At the r2SCAN level, a Ga atom (bonded to 4 O; 3.66 Å from the defect) at an O vacancy (charge 0; the missing O was bonded to 2 In and 1 Ga; nearest metals In at 1.4 Å, Ga at 1.7 Å, In at 2.2 Å, Ga at 3.7 Å and Ga at 3.7 Å) in InGaZnO₄ (amorphous) (remark: not checked against measurements; a learned potential made the glass; with the core hole its sign may differ) shows an initial-state ΔBE(Ga 1s) vs. the Ga mean in the defect-free film of 0.12 eV and a defect-induced initial-state shift in the Ga 1s binding energy of the same atom of 0.04 eV.